First-principles data

tetragonal GaAlSb2 (space group P-4m2), substitutional Ag on the Al site, ordered alloy by r²SCAN+rVV10 with HSE06 band edges (remark: a charge may not be stable; a further charge may be stable) -> highest stable charge 0.00 e
luzonite Ga3AlAs4, Ni interstitial, ordered alloy by DFT-HSE06 (remark: a lower state may be missing; this method missed its lab check) -> highest stable charge 1 e, lowest stable charge 0.00 e
monoclinic Al7BN8 (space group Cm), K interstitial, ordered alloy by r²SCAN with HSE06 band edges (remark: a lower state may be missing; the carriers may be the host's own; a further charge may be stable) -> highest stable charge 1 e
tetragonal BaTiO3 (space group P4mm), interstitial Cr by DD-RSH-CAM (remark: the perfect host is probably unstable at 0 K; a lower state may be missing; a further charge may be stable; this method missed its lab check) -> highest stable charge 6 e, lowest stable charge 0.00 e
rhombohedral Bi2Se3 (space group R-3m), Si on Se's site, on the 6c site with 3 Bi neighbours at a mean 2.85 Å by DFT-HSE06 (remark: a further charge may be stable; this method missed its lab check) -> highest stable charge 4 e, lowest stable charge 0.00 e
cubic In4AsP3 (space group P-43m), Ag interstitial, ordered alloy by DFT-HSE06 (remark: a lower state may be missing; this method missed its lab check) -> highest stable charge 1 e, lowest stable charge 0.00 e
cubic Al8SbAs7 (space group F-43m), substitutional O on the Sb site, ordered alloy by DD-RSH-CAM (remark: this method missed its lab check) -> highest stable charge 1 e, lowest stable charge -1 e
tetragonal InAlP2 (space group P-4m2), substitutional Sr on the Al site by DFT-HSE06 (remark: not checked against measurements) -> highest stable charge 0.00 e, lowest stable charge -1 e